DFT results

We ran r²SCAN on rhombohedral Sr4N2HCl (R-3m) (remark: doubtful) and found that its hole mass (harmonic mean over directions) is 3.182 m_e.
We ran GGA-PBEsol on trigonal GaAl5P5As (P3m1) (ε_biax = -3.6% in the (0001) plane) and found that its hole mass (harmonic mean over directions) is 0.362 m_e, its energy relative to the unstrained cell is 32.86 meV/atom and its mean in-plane stress, positive in tension is -7.286 GPa.
When trigonal Mg3Zn3S4Se2 (P3m1) is calculated with DFT-LDA, the hole mass (harmonic mean over directions) is 0.445 m_e.
We ran GGA-PBEsol on CsRbNa2Cd2O4 (C2) (-1.2% biaxial strain in the (001) plane) and found that its hole mass (harmonic mean over directions) is 1.293 m_e, its energy relative to the unstrained cell is 1.380 meV/atom and its mean in-plane stress, positive in tension is -0.918 GPa.
We ran r2SCAN+D3(BJ) on zinc-blende PbTe (F-43m) and found that its hole mass (harmonic mean over directions) is 0.439 m_e. In experiments on PbTe (halite, Fm-3m), the hole mass is 0.2 m_e (300 K).
We ran GGA-PBEsol on trigonal PbMg2SeTe2 (P3m1) and found that its hole mass (harmonic mean over directions) is 0.592 m_e.
We ran r2SCAN+D4 on triclinic ordered GaTeCl0.5Br0.5 (P-1) (ordered P-1 structure with 50% unlike-atom pairs) and found that its hole mass (harmonic mean over directions) is 0.529 m_e and its energy relative to the Cm order is 0.259 meV/atom.
When rhombohedral Ga2YB2N5 (R3m) is calculated with r²SCAN, the hole mass (harmonic mean over directions) is 0.580 m_e and the median energy of the optical transitions is 7.580 eV.
When BaYSe2H (P4/mmm) is calculated with mBEEF, the hole mass (harmonic mean over directions) is 0.514 m_e.
We ran r²SCAN on tetragonal Ca4PbO5 (I4) (remark: doubtful) and found that its hole mass (harmonic mean over directions) is 0.490 m_e.
When orthorhombic Na2SnI4 (Cmmm) is calculated with HSE (remark: doubtful), the hole mass (harmonic mean over directions) is 0.912 m_e.
We ran r²SCAN on Na2LiPSe4 (I-4) and found that its hole mass (harmonic mean over directions) is 0.949 m_e and its median energy of the optical transitions is 6.029 eV.
When demicheleite-(Br) (BiSBr) (ε_biax = +1.2% in the (010) plane) is calculated with GLLB-SC, the hole mass (harmonic mean over directions) is 0.997 m_e.
We ran mTASK on CH7N7O4 (Pc) (remark: doubtful) and found that its hole mass (harmonic mean over directions) is 6.982 m_e.
We ran r²SCAN on trigonal SrGaSiH (P3m1) (remark: doubtful: two programs disagree under PBEsol) and found that its hole mass (harmonic mean over directions) is 1.064 m_e.
We ran rVV10 on triclinic C8H6N2O2S4 (P-1) (at 1.5 gigapascals) and found that its hole mass (harmonic mean over directions) is 0.573 m_e.
When monoclinic C9H10As2 (P21) is calculated with SCAN+rVV10, the hole mass (harmonic mean over directions) is 4.491 m_e.
When triclinic C2H14F4O5TeZr (P-1) is calculated with rVV10 (remark: doubtful), the hole mass (harmonic mean over directions) is 6.933 m_e.
We ran GLLB-SC on In3GaP4 (Amm2) (+1.5% biaxial strain in the (001) plane) and found that its hole mass (harmonic mean over directions) is 0.209 m_e.
We ran rSCAN on hexagonal MoO3 (P63) and found that its hole mass (harmonic mean over directions) is 7.252 m_e.
We ran r²SCAN on β-cristobalite SiO2 (I-42d) (sheared by +4.5% between the [100] and [001] axes) (remark: doubtful: two programs disagree under PBEsol) and found that its hole mass (harmonic mean over directions) is 2.722 m_e.
We ran r²SCAN on ZnCN2 (P63/mmc) (remark: doubtful) and found that its hole mass (harmonic mean over directions) is 1.046 m_e.
When triclinic IBr3 (P-1) (at 2 gigapascals) is calculated with r2SCAN+D3(BJ), the hole mass (harmonic mean over directions) is 1.663 m_e.
When monoclinic C12H8AgN5O3 (C2) (at 4 gigapascals) is calculated with PBEsol+D3(BJ), the hole mass (harmonic mean over directions) is 3.348 m_e.
We ran GGA-PBEsol on orthorhombic ordered Sr0.5Ca0.5La2O4 (Amm2) (remark: doubtful) and found that its hole mass (harmonic mean over directions) is 2.720 m_e.
When rhombohedral CsIF6 (R-3m) is calculated with MN12-L (remark: doubtful), the hole mass (harmonic mean over directions) is 4.889 m_e.
When triclinic C2H18CdN2O12S2 (P-1) (at 1.5 gigapascals) is calculated with r2SCAN+D3(BJ) (remark: doubtful), the hole mass (harmonic mean over directions) is 4.076 m_e.
When CAuClSe (Cmcm) (-1.5% biaxial strain in the (010) plane) is calculated with rVV10, the hole mass (harmonic mean over directions) is 1.068 m_e, the energy relative to the unstrained cell is 0.759 meV/atom and the mean in-plane stress, positive in tension is -0.323 GPa.
When orthorhombic Mg2AgH5 (Cmcm) is calculated with r2SCAN+D3(BJ), the hole mass (harmonic mean over directions) is 0.503 m_e.
When triclinic C30H12O4 (P-1) is calculated with HSE06+D3(BJ) (remark: doubtful), the hole mass (harmonic mean over directions) is 1.874 m_e.
When orthorhombic ordered Ga0.625Al0.375P0.125Sb0.875 (Pmm2) is calculated with GGA-PBEsol (remark: doubtful: the gap is so narrow that the bands may be inverted), the hole mass (harmonic mean over directions) is 0.079 m_e.
When monoclinic ordered Zn0.375Hg0.625S (Pm) is calculated with mBJ, the hole mass (harmonic mean over directions) is 0.491 m_e.